Relaxed structures from a DFT study of these cases, among others:
- the reaction 1/2 Br2(g) → Br(surface) on initially bare Ag(111), after adsorbing 1.2 Br per nm²
- the reaction Br(g) → Br(surface) on initially bare Ag(111), after adsorbing 1.2 Br per nm²
- the reaction HBr(g) → Br(surface) + 1/2 H2(g) on initially bare Ag(111), after adsorbing 1.2 Br per nm²
- the removal of one surface atom as Ag(g) on initially bare Ag(111), after adsorbing 1.2 Br per nm²
- the removal of one surface atom as AgBr(g) on initially bare Ag(111), after adsorbing 1.2 Br per nm²
- the removal of one surface atom as Ag(g) on bare Ag(111)
- the reaction 1/2 Br2(g) → Br(surface) on initially bare Ag(111), after adsorbing 3.5 Br per nm²
- the reaction Br(g) → Br(surface) on initially bare Ag(111), after adsorbing 3.5 Br per nm²

They can include metastable forms and reference structures, such as a clean host or a free molecule. Learned potentials proposed many of the starting structures, and made any amorphous part.

The starting surface (Ag60), relaxed in r2SCAN+rVV10 with the first 24 atoms held:
60
Lattice="9.9855 0 0 -4.9928 8.6477 0 0 0 29" pbc="T T F"
Ag 3.329 0 2
Ag 8.321 0 2
Ag 0.832 1.441 2
Ag 5.825 1.441 2
Ag -1.664 2.883 2
Ag 3.329 2.883 2
Ag 0.832 4.324 2
Ag 5.825 4.324 2
Ag -1.664 5.765 2
Ag 3.329 5.765 2
Ag -4.161 7.206 2
Ag 0.832 7.206 2
Ag 1.664 0 4.354
Ag 6.657 0 4.354
Ag -0.832 1.441 4.354
Ag 4.161 1.441 4.354
Ag 1.664 2.883 4.354
Ag 6.657 2.883 4.354
Ag -0.832 4.324 4.354
Ag 4.161 4.324 4.354
Ag -3.329 5.765 4.354
Ag 1.664 5.765 4.354
Ag -0.832 7.206 4.354
Ag 4.161 7.206 4.354
Ag 2.488 1.428 6.699
Ag 7.481 1.428 6.7
Ag -0.008 2.869 6.7
Ag 4.984 2.869 6.699
Ag 2.488 4.311 6.699
Ag 7.481 4.311 6.699
Ag -0.009 5.752 6.699
Ag 4.985 5.752 6.7
Ag -2.505 7.193 6.699
Ag 2.488 7.193 6.7
Ag -0.008 8.634 6.7
Ag 4.984 8.634 6.7
Ag 0.815 1.414 9.045
Ag 5.808 1.414 9.045
Ag 3.312 2.856 9.045
Ag 8.305 2.856 9.045
Ag 0.815 4.296 9.045
Ag 5.808 4.297 9.045
Ag -1.681 5.738 9.045
Ag 3.312 5.739 9.045
Ag 0.816 7.18 9.045
Ag 5.808 7.18 9.046
Ag -1.681 8.621 9.045
Ag 3.312 8.621 9.045
Ag 4.145 1.414 11.394
Ag 9.137 1.414 11.393
Ag 1.648 2.855 11.395
Ag 6.641 2.855 11.393
Ag -0.849 4.297 11.393
Ag 4.145 4.297 11.394
Ag 1.648 5.738 11.395
Ag 6.641 5.738 11.393
Ag -0.848 7.18 11.394
Ag 4.145 7.18 11.394
Ag -3.345 8.62 11.395
Ag 1.648 8.621 11.393

The surface at one coverage (Ag60Br), relaxed in r2SCAN+rVV10 with the first 24 atoms held:
61
Lattice="9.9855 0 0 -4.9928 8.6477 0 0 0 29" pbc="T T F"
Ag 3.329 0 2
Ag 8.321 0 2
Ag 0.832 1.441 2
Ag 5.825 1.441 2
Ag -1.664 2.883 2
Ag 3.329 2.883 2
Ag 0.832 4.324 2
Ag 5.825 4.324 2
Ag -1.664 5.765 2
Ag 3.329 5.765 2
Ag -4.161 7.206 2
Ag 0.832 7.206 2
Ag 1.664 0 4.354
Ag 6.657 0 4.354
Ag -0.832 1.441 4.354
Ag 4.161 1.441 4.354
Ag 1.664 2.883 4.354
Ag 6.657 2.883 4.354
Ag -0.832 4.324 4.354
Ag 4.161 4.324 4.354
Ag -3.329 5.765 4.354
Ag 1.664 5.765 4.354
Ag -0.832 7.206 4.354
Ag 4.161 7.206 4.354
Ag 2.48 1.43 6.7
Ag 7.482 1.429 6.69
Ag -0.012 2.871 6.688
Ag 4.988 2.867 6.688
Ag 2.489 4.313 6.69
Ag 7.484 4.308 6.688
Ag 4.991 5.745 6.7
Ag -0.002 5.762 6.701
Ag -2.503 7.195 6.69
Ag 2.492 7.199 6.689
Ag -0.004 8.64 6.689
Ag 4.981 8.636 6.688
Ag 0.799 1.418 9.046
Ag 5.82 1.418 9.047
Ag 3.318 2.86 9.015
Ag 8.303 2.852 9.046
Ag 0.817 4.298 9.016
Ag 5.821 4.284 9.046
Ag -1.68 5.739 9.016
Ag 3.312 5.744 9.015
Ag 0.828 7.199 9.047
Ag 5.81 7.186 9.015
Ag -1.675 8.623 9.015
Ag 3.31 8.633 9.047
Ag 4.119 1.418 11.348
Ag 4.159 7.16 11.348
Ag -0.781 1.419 11.398
Ag 1.662 2.869 11.366
Ag 6.61 2.917 11.398
Ag -0.834 4.324 11.353
Ag 4.131 4.306 11.363
Ag 1.652 5.725 11.366
Ag 6.644 5.758 11.366
Ag -0.863 7.178 11.366
Ag -3.332 8.614 11.363
Ag 1.616 8.567 11.399
Br 7.472 1.414 13.529

The surface at one coverage (Ag60Br3), relaxed in r2SCAN+rVV10 with the first 24 atoms held:
63
Lattice="9.9855 0 0 -4.9928 8.6477 0 0 0 29" pbc="T T F"
Ag 3.329 0 2
Ag 8.321 0 2
Ag 0.832 1.441 2
Ag 5.825 1.441 2
Ag -1.664 2.883 2
Ag 3.329 2.883 2
Ag 0.832 4.324 2
Ag 5.825 4.324 2
Ag -1.664 5.765 2
Ag 3.329 5.765 2
Ag -4.161 7.206 2
Ag 0.832 7.206 2
Ag 1.664 0 4.354
Ag 6.657 0 4.354
Ag -0.832 1.441 4.354
Ag 4.161 1.441 4.354
Ag 1.664 2.883 4.354
Ag 6.657 2.883 4.354
Ag -0.832 4.324 4.354
Ag 4.161 4.324 4.354
Ag -3.329 5.765 4.354
Ag 1.664 5.765 4.354
Ag -0.832 7.206 4.354
Ag 4.161 7.206 4.354
Ag 2.49 1.427 6.695
Ag 7.479 1.433 6.691
Ag -0.009 2.87 6.695
Ag 4.981 2.873 6.694
Ag 2.486 4.307 6.713
Ag 7.491 4.314 6.706
Ag -0.003 5.751 6.694
Ag 4.994 5.757 6.697
Ag -2.499 7.194 6.691
Ag 2.489 7.204 6.698
Ag -0.01 8.645 6.706
Ag 4.982 8.629 6.717
Ag 0.82 1.421 9.044
Ag 5.822 4.298 9.028
Ag 3.321 5.753 9.006
Ag 0.811 7.192 9.028
Ag 5.809 1.426 9.064
Ag 3.313 2.842 9.062
Ag 8.312 2.855 9.059
Ag 0.804 4.291 9.062
Ag -1.67 5.744 9.064
Ag 5.832 7.18 9.065
Ag -1.685 8.626 9.059
Ag 3.301 8.641 9.065
Ag 4.136 4.326 11.347
Ag 1.678 5.747 11.348
Ag 9.109 1.411 11.39
Ag 4.12 1.475 11.401
Ag 6.614 2.834 11.378
Ag 1.676 2.904 11.404
Ag -0.784 4.307 11.401
Ag 6.597 5.774 11.404
Ag -0.853 7.145 11.378
Ag 4.135 7.163 11.362
Ag -3.333 8.594 11.39
Ag 1.701 8.601 11.404
Br 0.813 1.408 13.534
Br 7.484 4.282 13.521
Br -0.035 8.624 13.52

The surface at one coverage (Ag60Br3), relaxed in r2SCAN+rVV10 with the first 24 atoms held:
63
Lattice="9.9855 0 0 -4.9928 8.6477 0 0 0 29" pbc="T T F"
Ag 3.329 0 2
Ag 8.321 0 2
Ag 0.832 1.441 2
Ag 5.825 1.441 2
Ag -1.664 2.883 2
Ag 3.329 2.883 2
Ag 0.832 4.324 2
Ag 5.825 4.324 2
Ag -1.664 5.765 2
Ag 3.329 5.765 2
Ag -4.161 7.206 2
Ag 0.832 7.206 2
Ag 1.664 0 4.354
Ag 6.657 0 4.354
Ag -0.832 1.441 4.354
Ag 4.161 1.441 4.354
Ag 1.664 2.883 4.354
Ag 6.657 2.883 4.354
Ag -0.832 4.324 4.354
Ag 4.161 4.324 4.354
Ag -3.329 5.765 4.354
Ag 1.664 5.765 4.354
Ag -0.832 7.206 4.354
Ag 4.161 7.206 4.354
Ag 2.491 1.433 6.732
Ag 7.493 1.433 6.715
Ag -0.006 2.878 6.696
Ag 4.99 2.874 6.695
Ag 2.49 4.318 6.695
Ag 7.484 4.316 6.691
Ag 4.983 5.748 6.715
Ag -0.01 5.765 6.715
Ag -2.503 7.196 6.695
Ag 2.491 7.198 6.691
Ag -0.001 8.64 6.696
Ag 4.987 8.637 6.695
Ag 0.796 1.424 9.046
Ag 5.822 1.426 9.042
Ag 3.332 2.889 9.047
Ag 0.82 4.314 9.042
Ag 5.812 7.184 9.041
Ag -1.661 8.609 9.046
Ag 8.313 2.876 9.07
Ag 5.823 4.3 9.069
Ag -1.685 5.746 9.069
Ag 3.308 5.752 9.069
Ag 0.83 7.196 9.07
Ag 3.321 8.62 9.069
Ag 1.665 0.002 11.36
Ag -0.772 1.425 11.416
Ag 4.13 1.425 11.361
Ag 1.665 2.848 11.361
Ag 6.613 2.894 11.393
Ag 4.117 4.248 11.412
Ag -0.848 4.266 11.392
Ag 1.696 5.733 11.393
Ag -3.297 5.765 11.392
Ag 4.144 7.234 11.392
Ag -0.877 7.251 11.416
Ag 1.621 8.605 11.391
Br 7.471 1.423 13.534
Br -0.007 5.741 13.534
Br 4.987 5.756 13.533

The surface at one coverage (Ag60Br4), relaxed in r2SCAN+rVV10 with the first 24 atoms held:
64
Lattice="9.9855 0 0 -4.9928 8.6477 0 0 0 29" pbc="T T F"
Ag 3.329 0 2
Ag 8.321 0 2
Ag 0.832 1.441 2
Ag 5.825 1.441 2
Ag -1.664 2.883 2
Ag 3.329 2.883 2
Ag 0.832 4.324 2
Ag 5.825 4.324 2
Ag -1.664 5.765 2
Ag 3.329 5.765 2
Ag -4.161 7.206 2
Ag 0.832 7.206 2
Ag 1.664 0 4.354
Ag 6.657 0 4.354
Ag -0.832 1.441 4.354
Ag 4.161 1.441 4.354
Ag 1.664 2.883 4.354
Ag 6.657 2.883 4.354
Ag -0.832 4.324 4.354
Ag 4.161 4.324 4.354
Ag -3.329 5.765 4.354
Ag 1.664 5.765 4.354
Ag -0.832 7.206 4.354
Ag 4.161 7.206 4.354
Ag 2.491 1.427 6.692
Ag 7.489 1.434 6.698
Ag -0.01 2.871 6.692
Ag 4.986 2.878 6.697
Ag 2.491 4.315 6.711
Ag 7.48 4.309 6.713
Ag -0.001 5.758 6.698
Ag 4.988 5.751 6.692
Ag -2.503 7.202 6.698
Ag 2.486 7.195 6.692
Ag -0.009 8.632 6.713
Ag 4.987 8.638 6.71
Ag 5.817 1.428 9.031
Ag 3.319 2.856 9.044
Ag 0.813 4.303 9.044
Ag -1.673 5.751 9.032
Ag 5.815 7.18 9.043
Ag 3.309 8.626 9.044
Ag 0.821 1.423 9.054
Ag 8.313 2.857 9.078
Ag 5.806 4.304 9.079
Ag 3.317 5.746 9.054
Ag 0.824 7.181 9.08
Ag -1.683 8.628 9.078
Ag 4.119 1.424 11.382
Ag 9.116 1.453 11.395
Ag 1.632 2.827 11.369
Ag 6.658 2.884 11.393
Ag -0.824 4.281 11.382
Ag 4.189 4.298 11.393
Ag 1.626 5.779 11.395
Ag 6.615 5.751 11.383
Ag -0.834 7.207 11.394
Ag 4.127 7.151 11.368
Ag -3.301 8.622 11.392
Ag 1.668 8.606 11.383
Br 5.807 1.416 13.529
Br 2.476 4.287 13.508
Br -1.68 5.73 13.528
Br 4.972 8.607 13.509

The surface at one coverage (Ag60Br4), relaxed in r2SCAN+rVV10 with the first 24 atoms held:
64
Lattice="9.9855 0 0 -4.9928 8.6477 0 0 0 29" pbc="T T F"
Ag 3.329 0 2
Ag 8.321 0 2
Ag 0.832 1.441 2
Ag 5.825 1.441 2
Ag -1.664 2.883 2
Ag 3.329 2.883 2
Ag 0.832 4.324 2
Ag 5.825 4.324 2
Ag -1.664 5.765 2
Ag 3.329 5.765 2
Ag -4.161 7.206 2
Ag 0.832 7.206 2
Ag 1.664 0 4.354
Ag 6.657 0 4.354
Ag -0.832 1.441 4.354
Ag 4.161 1.441 4.354
Ag 1.664 2.883 4.354
Ag 6.657 2.883 4.354
Ag -0.832 4.324 4.354
Ag 4.161 4.324 4.354
Ag -3.329 5.765 4.354
Ag 1.664 5.765 4.354
Ag -0.832 7.206 4.354
Ag 4.161 7.206 4.354
Ag 2.491 1.432 6.722
Ag 7.484 1.432 6.722
Ag -0.006 2.874 6.689
Ag 4.987 2.874 6.689
Ag 2.492 4.314 6.689
Ag 7.484 4.314 6.689
Ag -0.005 5.756 6.722
Ag 4.987 5.756 6.722
Ag -2.502 7.198 6.689
Ag 2.491 7.198 6.689
Ag -0.005 8.638 6.689
Ag 4.988 8.638 6.689
Ag 0.81 1.424 9.052
Ag 5.803 1.424 9.052
Ag 3.325 2.876 9.053
Ag 8.317 2.876 9.053
Ag 0.829 4.296 9.052
Ag 5.821 4.296 9.052
Ag -1.687 5.748 9.052
Ag 3.306 5.748 9.052
Ag 0.828 7.2 9.053
Ag 5.821 7.2 9.053
Ag -1.668 8.62 9.052
Ag 3.325 8.62 9.052
Ag -0.798 1.424 11.381
Ag 4.195 1.424 11.381
Ag 1.633 2.904 11.381
Ag 6.625 2.904 11.381
Ag -0.863 4.27 11.38
Ag 4.129 4.27 11.38
Ag -3.294 5.748 11.381
Ag 1.698 5.748 11.381
Ag -0.864 7.227 11.381
Ag 4.129 7.227 11.381
Ag -3.36 8.593 11.38
Ag 1.633 8.593 11.38
Br 2.486 1.423 13.51
Br 7.479 1.423 13.51
Br -0.01 5.747 13.51
Br 4.983 5.747 13.51

The surface at one coverage (Ag60Br6), relaxed in r2SCAN+rVV10 with the first 24 atoms held:
66
Lattice="9.9855 0 0 -4.9928 8.6477 0 0 0 29" pbc="T T F"
Ag 3.329 0 2
Ag 8.321 0 2
Ag 0.832 1.441 2
Ag 5.825 1.441 2
Ag -1.664 2.883 2
Ag 3.329 2.883 2
Ag 0.832 4.324 2
Ag 5.825 4.324 2
Ag -1.664 5.765 2
Ag 3.329 5.765 2
Ag -4.161 7.206 2
Ag 0.832 7.206 2
Ag 1.664 0 4.354
Ag 6.657 0 4.354
Ag -0.832 1.441 4.354
Ag 4.161 1.441 4.354
Ag 1.664 2.883 4.354
Ag 6.657 2.883 4.354
Ag -0.832 4.324 4.354
Ag 4.161 4.324 4.354
Ag -3.329 5.765 4.354
Ag 1.664 5.765 4.354
Ag -0.832 7.206 4.354
Ag 4.161 7.206 4.354
Ag 2.487 1.419 6.703
Ag 7.497 1.434 6.704
Ag -0.01 2.87 6.71
Ag 4.987 2.871 6.681
Ag -2.49 4.327 6.72
Ag 2.481 4.319 6.685
Ag -0.009 5.753 6.725
Ag 4.99 5.762 6.693
Ag -2.496 7.18 6.706
Ag 2.494 7.203 6.696
Ag -0.012 8.634 6.71
Ag 4.978 8.636 6.707
Ag 5.806 1.418 9.032
Ag 3.32 2.854 9.019
Ag 5.807 4.308 9.031
Ag 3.313 5.741 9.034
Ag 5.829 7.184 9.047
Ag 0.811 1.414 9.06
Ag 8.318 2.878 9.095
Ag 0.818 4.291 9.083
Ag -1.653 5.749 9.144
Ag 0.827 7.196 9.059
Ag -1.671 8.631 9.068
Ag 3.31 8.641 9.097
Ag 1.665 2.78 11.346
Ag 6.577 2.85 11.313
Ag 4.087 4.277 11.345
Ag 6.65 0.006 11.407
Ag -3.268 5.742 11.419
Ag 1.64 5.815 11.377
Ag 4.149 7.178 11.365
Ag -3.318 8.583 11.382
Ag 9.151 1.423 11.457
Ag -0.81 4.325 11.526
Ag -0.833 7.239 11.454
Br 4.12 1.619 12.287
Br 1.368 4.27 13.503
Br 5.017 5.586 13.509
Br 7.865 2.938 13.598
Ag 3.498 8.488 13.839
Br 0.945 0.535 13.892
Br 1.061 7.828 13.933

The surface at one coverage (Ag60Br9), relaxed in r2SCAN+rVV10 with the first 24 atoms held:
69
Lattice="9.9855 0 0 -4.9928 8.6477 0 0 0 29" pbc="T T F"
Ag 3.329 0 2
Ag 8.321 0 2
Ag 0.832 1.441 2
Ag 5.825 1.441 2
Ag -1.664 2.883 2
Ag 3.329 2.883 2
Ag 0.832 4.324 2
Ag 5.825 4.324 2
Ag -1.664 5.765 2
Ag 3.329 5.765 2
Ag -4.161 7.206 2
Ag 0.832 7.206 2
Ag 1.664 0 4.354
Ag 6.657 0 4.354
Ag -0.832 1.441 4.354
Ag 4.161 1.441 4.354
Ag 1.664 2.883 4.354
Ag 6.657 2.883 4.354
Ag -0.832 4.324 4.354
Ag 4.161 4.324 4.354
Ag -3.329 5.765 4.354
Ag 1.664 5.765 4.354
Ag -0.832 7.206 4.354
Ag 4.161 7.206 4.354
Ag 2.483 1.43 6.698
Ag 7.486 1.433 6.707
Ag -0.01 2.858 6.713
Ag 4.985 2.871 6.69
Ag 2.5 4.317 6.687
Ag 7.486 4.298 6.695
Ag -0.001 5.757 6.688
Ag 4.992 5.756 6.688
Ag -2.51 7.203 6.701
Ag 2.501 7.21 6.7
Ag -0.015 8.647 6.694
Ag 4.985 8.637 6.714
Ag 5.803 1.415 9.047
Ag 3.302 2.877 9.038
Ag 0.817 4.325 9.012
Ag 5.832 4.306 9.033
Ag -1.647 5.746 9.006
Ag 3.317 5.767 9.028
Ag 0.817 7.185 9.016
Ag 8.313 0.004 9.101
Ag 0.813 1.416 9.093
Ag -1.652 2.875 9.095
Ag 5.824 7.179 9.079
Ag -1.683 8.621 9.062
Ag 1.541 2.971 11.335
Ag -3.155 5.706 11.337
Ag 4.058 1.506 11.38
Ag 6.605 2.769 11.375
Ag 4.234 4.347 11.353
Ag 4.178 7.198 11.399
Ag 1.581 8.531 11.359
Ag -3.39 8.646 11.445
Ag 9.099 1.386 11.532
Br 1.931 5.587 12.086
Br -0.918 7.565 12.225
Br -1.277 4.003 12.455
Br 1.316 1.64 13.618
Br 4.95 2.964 13.639
Br 5.648 6.57 13.593
Br 7.594 0.393 13.784
Ag 3.881 0.782 14.59
Ag 3.033 6.624 14.671
Ag 0.493 6.164 15.96
Br 2.412 4.59 16.061
Br -1.501 7.586 16.273

The surface at one coverage (Ag60Br12), relaxed in r2SCAN+rVV10 with the first 24 atoms held:
72
Lattice="9.9855 0 0 -4.9928 8.6477 0 0 0 29" pbc="T T F"
Ag 3.329 0 2
Ag 8.321 0 2
Ag 0.832 1.441 2
Ag 5.825 1.441 2
Ag -1.664 2.883 2
Ag 3.329 2.883 2
Ag 0.832 4.324 2
Ag 5.825 4.324 2
Ag -1.664 5.765 2
Ag 3.329 5.765 2
Ag -4.161 7.206 2
Ag 0.832 7.206 2
Ag 1.664 0 4.354
Ag 6.657 0 4.354
Ag -0.832 1.441 4.354
Ag 4.161 1.441 4.354
Ag 1.664 2.883 4.354
Ag 6.657 2.883 4.354
Ag -0.832 4.324 4.354
Ag 4.161 4.324 4.354
Ag -3.329 5.765 4.354
Ag 1.664 5.765 4.354
Ag -0.832 7.206 4.354
Ag 4.161 7.206 4.354
Ag 2.499 1.434 6.681
Ag 7.479 1.443 6.703
Ag 0.005 2.872 6.694
Ag 5 2.885 6.7
Ag 2.504 4.32 6.707
Ag 7.486 4.327 6.693
Ag -0.012 5.763 6.703
Ag 5.01 5.773 6.698
Ag -2.51 7.21 6.72
Ag 2.489 7.202 6.708
Ag -0.007 8.637 6.693
Ag 4.996 8.64 6.693
Ag 0.842 1.425 9.011
Ag 5.854 1.443 9.049
Ag 3.334 2.886 9.022
Ag 0.836 4.328 9.027
Ag -1.706 5.761 9.034
Ag 0.842 7.206 9.013
Ag 8.306 0.004 9.057
Ag -1.649 2.891 9.059
Ag 5.813 4.313 9.082
Ag 3.342 5.75 9.069
Ag 5.764 7.218 9.095
Br 3.419 0.099 9.789
Ag -0.774 1.357 11.312
Ag 6.791 2.858 11.37
Ag 4.117 4.239 11.388
Ag -0.844 4.446 11.392
Ag 6.585 5.696 11.368
Ag 4.062 7.159 11.432
Br 1.068 6.642 11.648
Br 1.545 2.89 11.695
Br 4.839 1.795 12.812
Br -3.087 7.795 12.898
Ag -0.512 7.727 13.547
Br 8.521 0.403 13.672
Br 3.816 5.407 13.829
Br -1.269 4.587 14.101
Ag 6.974 2.527 14.322
Ag 1.395 4.279 14.301
Ag 0.785 0.227 15.212
Ag 4.472 1.139 15.743
Ag 5.411 4.523 15.692
Br 0.727 7.345 15.896
Br 2.143 2.341 16.015
Ag -1.82 7.132 16.053
Br 6.461 2.551 16.971
Br 5.836 6.88 17
